* α-magnesium metal, -2% biaxial strain parallel to (0001): GGA-PBE (remark: doubtful) E(ε) − E(0) 5.002 meV per atom
* spinel zinc gallium oxide (Fd-3m, no. 227), uniaxially strained by +3% along [111]: GGA-PBEsol E(ε) − E(0) 7.467 meV per atom, uniaxial normal stress (compression negative) 8.381 GPa
* tetragonal tin(II) fluoride, -1% biaxial strain parallel to (001): PET-OMat-S (machine-learned potential) E(ε) − E(0) 0.311 meV per atom, mean biaxial stress (tension positive) -0.258 GPa
* ordered Ta0.25Nb0.75N (Pmm2, no. 25), -1% biaxial strain parallel to (001): PET-OMAD-S (machine-learned potential) E(ε) − E(0) 3.647 meV per atom, mean biaxial stress (tension positive) -5.638 GPa
* zinc indate (Pnma, no. 62), uniaxially strained by +1.2% along [100]: MACE-MPA-0 (machine-learned potential) E(ε) − E(0) 0.993 meV per atom, uniaxial normal stress (compression negative) 1.977 GPa
* CrAsSe4, two-dimensional crystal, -3% in-plane biaxial strain: SevenNet-0 (machine-learned potential) E(ε) − E(0) 10.39 meV per atom, average in-plane stress (tensile positive) -1.533 N/m
* SmPtSi3 (I4mm), -1.5% biaxial strain in the (001) plane: SevenNet-l3i5 (machine-learned potential) E(ε) − E(0) 3.039 meV per atom, mean biaxial stress (tension positive) -1.838 GPa
* zinc-blende ZnS (F-43m), -1% biaxial strain in the (111) plane: Stillinger-Weber (force field) E(ε) − E(0) 1.406 meV per atom, mean biaxial stress (tension positive) -1.217 GPa
* Na2Mg2CS (P4mm, no. 99), under biaxial strain of +1.5% in the (001) plane, other dimensions fixed: SevenNet-l3i5 (machine-learned potential) E(ε) − E(0) 1.835 meV per atom, mean biaxial stress (tension positive) 1.037 GPa
* LuNi2B2C (I4/mmm), -0.75% uniaxial strain along [110]: MACE-MPA-0 (machine-learned potential) E(ε) − E(0) 0.558 meV per atom, uniaxial normal stress (compression negative) -2.281 GPa
* wurtzite InP (P63mc), +2% uniaxial strain along [0001]: GFN1-xTB (tight binding) E(ε) − E(0) 3.271 meV per atom, uniaxial normal stress (compression negative) 2.009 GPa
* Pt3In5Al (P3m1, no. 156), uniaxially strained by -0.5% along [0001]: MACE-MPA-0 (machine-learned potential) E(ε) − E(0) 0.137 meV per atom, uniaxial normal stress (compression negative) -0.402 GPa
* silver aluminum oxide (P63/mmc, no. 194), +1.5% biaxial strain parallel to (0001): PBE+D3(BJ) E(ε) − E(0) 5.443 meV per atom, mean biaxial stress (tension positive) 4.885 GPa
* SnSi5Ge6 (P3m1, no. 156), +1.5% biaxial strain parallel to (0001): r²SCAN E(ε) − E(0) 5.905 meV per atom, mean biaxial stress (tension positive) 2.758 GPa
* Ga5AlP6 (P3m1), +0.5% biaxial strain in the (0001) plane: GGA-PBE E(ε) − E(0) 0.609 meV per atom, mean biaxial stress (tension positive) 0.921 GPa
* ordered Mg0.25Zn0.5Hg0.25Se (Pmm2, no. 25), under biaxial strain of +1% in the (001) plane, other dimensions fixed: MACE-MPA-0 (machine-learned potential) E(ε) − E(0) 1.630 meV per atom, mean biaxial stress (tension positive) 0.973 GPa
* InAlO3 (Cm, no. 8), -1% biaxial strain parallel to (001): revPBE+D3 E(ε) − E(0) 1.297 meV per atom, mean biaxial stress (tension positive) -1.845 GPa
* CdInTeSe (P4/mmm), +3% uniaxial strain along [110]: CHGNet 0.3.0 (machine-learned potential) E(ε) − E(0) -1.631 meV per atom, uniaxial normal stress (compression negative) -0.348 GPa
* V2B3 (Cmcm), +3% shear strain between [001] and [010]: PET-OMat-S (machine-learned potential) E(ε) − E(0) 5.579 meV per atom, shear stress τ 7.174 GPa
* Ti4AlN3 MAX phase, uniaxially strained by -1.5% along [0001]: GFN1-xTB (tight binding) E(ε) − E(0) 1.637 meV per atom, uniaxial normal stress (compression negative) -3.386 GPa
* B7N6P (I-4m2, no. 119), under biaxial strain of +2.25% in the (001) plane, other dimensions fixed: GGA-PBEsol E(ε) − E(0) 14.24 meV per atom, mean biaxial stress (tension positive) 15.72 GPa
* calcium magnesium silicide (Pnma, no. 62), uniaxially strained by +0.8% along [001]: GGA-PBE E(ε) − E(0) 0.330 meV per atom, uniaxial normal stress (compression negative) 0.587 GPa
* LuAuGe (P63mc, no. 186), uniaxially strained by -0.5% along [0001]: GGA-PBE E(ε) − E(0) 0.203 meV per atom, uniaxial normal stress (compression negative) -0.561 GPa
* A-type yttrium(III) oxide (P-3m1, no. 164), +3% biaxial strain parallel to (11-20): MS2 E(ε) − E(0) 14.42 meV per atom, mean biaxial stress (tension positive) 5.896 GPa
* Sc2GaN3 (P-3m1, no. 164), uniaxially strained by -1.6% along [11-20]: PET-MAD-S 1.6 (machine-learned potential) E(ε) − E(0) 3.117 meV per atom, uniaxial normal stress (compression negative) -5.880 GPa
* wurtzite gallium(III) phosphide (P63mc, no. 186), +2.4% [11-20] uniaxial strain, lateral dimensions fixed: rVV10 E(ε) − E(0) 5.245 meV per atom, uniaxial normal stress (compression negative) 3.293 GPa
* delta-tungsten mononitride, -0.8% biaxial strain parallel to (0001): SevenNet-l3i5 (machine-learned potential) E(ε) − E(0) 2.610 meV per atom, mean biaxial stress (tension positive) -5.085 GPa
* Y2ScGaAlN5 (Cm, no. 8), uniaxially strained by -1.5% along [100]: GGA-PBEsol E(ε) − E(0) 2.273 meV per atom, uniaxial normal stress (compression negative) -3.949 GPa
* SrCu2O2 (I41/amd, no. 141), +1% biaxial strain parallel to (001): DFT-LDA E(ε) − E(0) 0.962 meV per atom, mean biaxial stress (tension positive) 1.086 GPa
* ZrMoN2 (R-3m, no. 166), sheared by +1.8% between the [11-20] and [0001] axes: SevenNet-l3i5 (machine-learned potential) E(ε) − E(0) 1.057 meV per atom, shear stress τ 1.643 GPa
* ordered Ga0.75Al0.25As (P3m1, no. 156), +3.6% [0001] uniaxial strain, lateral dimensions fixed: DFT-LDA E(ε) − E(0) 13.71 meV per atom, uniaxial normal stress (compression negative) 5.318 GPa
* Fe2CoAu (P4/mmm), -1.5% biaxial strain in the (110) plane: EAM (force field) E(ε) − E(0) 5.906 meV per atom, mean biaxial stress (tension positive) -5.277 GPa